Task: estimate the HSE06 result for the Si_As defect (site 2 of 3) in calcium platinum copper arsenide (Ca₂Pt₃CuAs₄) [No. 21] (1 out of 12).
Answer: substitution energy -0.41 eV

Task: estimate the LDA result for the Mn_Co defect in iron cobalt arsenide (FeCoAs) [No. 157] (1 out of 9).
Answer: density of electronic states g(E) within roughly 0.4 eV on either side of the Fermi level 1.004 states/eV per atom, spin polarization around the Fermi energy -56.62 %, total magnetic moment per cell 22.37 Bohr magnetons and largest local spin magnetic moment μ_spin 2.255 Bohr magnetons

Task: estimate the vdW-DF3-opt1 result for a (112̄0)-oriented slab of intermetallic PtAu₃ (t_film ≈ 7 Å, surface ∥ parent {110}_cubic).
Answer: E_vac − EF 5.29 eV

Q: What does PET-MAD-S 1.6 (machine-learned potential) give for barium lanthanum sulfide (Ba₃LaS₄) [No. 13]?
A: The Hill-averaged shear modulus GH is 27.54 GPa, the isotropic Young's modulus in the Voigt–Reuss–Hill (VRH) scheme is 70.16 GPa, the νH is 0.274, the polycrystalline longitudinal elastic wave velocity vl is 4.383 km/s, the vt (polycrystal) is 2.446 km/s and the θD^el is 259.1 K.